{"formula": "Nb2P2SeS", "sg": "C2", "xc": "SevenNet-0 (machine-learned potential)", "mixing energy relative to NbPSe and NbPS in the Immm structure [meV per atom]": 13.89}